Ca$_2$Na$_3$Cl$_7$ (I4/mmm) by LDA -> effective mass of electrons 0.51 m0